Computed values

r2SCAN+rVV10 gives the point defect $\mathrm{Co_{Ga}}$ in AgCd$_{2}$GaS$_{4}$ (Pmn2$_{1}$) (1/4 substitution) (remark: doubtful: it includes the strain energy of another functional's geometry) a substitution energy of 1.98 eV.

WC gives the point defect $\mathrm{Pb_{Ga}}$ (4-fold site) in Ga$_{3}$Pt$_{4}$SiY$_{2}$ (C222) (1/9 substitution) (remark: doubtful: it includes the strain energy of another functional's geometry) a substitution energy of 2.46 eV.

HSE06 hybrid DFT predicts that the point defect $\mathrm{P_{S}}$ (site 1 of 2) in a sheet of Pt$_{3}$S$_{4}$SeTe (1/16 substitution) (remark: doubtful: it includes the strain energy of another functional's geometry) has a substitution energy of 1.18 eV.

HSE06 hybrid DFT gives the point defect $\mathrm{Si_{As}}$ (site 1 of 2) in ordered GaP$_{0.25}$As$_{0.5}$Sb$_{0.25}$ (Pm) (1/8 substitution) (remark: doubtful) a substitution energy of 1.61 eV.

PET-OMat-S (machine-learned potential) predicts that the point defect $\mathrm{In_{Al}}$ in Ag$_{8}$Al$_{4}$Y (C2/m) (1/8 substitution) has a substitution energy of 0.61 eV.

HSE06 hybrid DFT gives the point defect $\mathrm{Sb_{Te}}$ (site 3 of 3) in MoSeTe$_{3}$Zr (P3m1) (1/12 substitution) (remark: doubtful: it includes the strain energy of another functional's geometry) a substitution energy of 1.44 eV.

r2SCAN+rVV10 gives the point defect $\mathrm{In_{Mo}}$ in MoO$_{3}$-II (P2$_{1}$/m) (1/8 substitution) a substitution energy of 7.37 eV.

r2SCAN meta-GGA gives the point defect $\mathrm{Ca_{Mg}}$ in Mg$_{2}$Pt$_{9}$Y (P4/mmm) (1/4 substitution) a substitution energy of 0.00 eV.

DFT (PBEsol) predicts that the point defect $\mathrm{Sb_{Se}}$ in ordered ZnS$_{0.5}$Se$_{0.25}$Te$_{0.25}$ (I-4) (1/5 substitution) has a substitution energy of 2.39 eV.

r2SCAN meta-GGA predicts that Cl substituting for S (next to 3 Ti) in TiPtS4 (P-3m1) (1 in 16) (remark: doubtful: it includes the strain energy of another functional's geometry) has a substitution energy of -0.61 eV.

DFT (PBEsol) predicts that the point defect $\mathrm{Au_{Pd}}$ in L21 InPd$_{2}$Sc (1/16 substitution) has a substitution energy of 0.42 eV.

r2SCAN meta-GGA gives the point defect $\mathrm{Pt_{Ni}}$ (next to 2 In, 6 Ni and 3 Sb) in In$_{2}$Ni$_{6}$SbSn (P-6m2) (1/24 substitution) a substitution energy of 0.37 eV.

AM05 predicts that the point defect $\mathrm{Ge_{Al}}$ (next to 6 Ag and 4 Al) in Ag$_{7}$Al$_{5}$Y (C2) (1/10 substitution) (remark: doubtful: it includes the strain energy of another functional's geometry) has a substitution energy of 0.45 eV.

PET-OMAD-S (machine-learned potential) predicts that the point defect $\mathrm{Ga_{Si}}$ in Cu$_{7}$Si (Fm-3m) (1/4 substitution) has a substitution energy of 0.05 eV.

r2SCAN meta-GGA predicts that the point defect $\mathrm{N_{O}}$ in Cu$_{3}$O$_{12}$Ru$_{4}$ (Im-3) (1/24 substitution) has a substitution energy of 2.23 eV.

MACE-MPA-0 (machine-learned potential) predicts that the point defect $\mathrm{Cd_{Al}}$ (site 1 of 2) in ordered Sc$_{0.25}$In$_{0.25}$Al$_{0.5}$N (Pmm2) (1/8 substitution) has a substitution energy of 4.36 eV.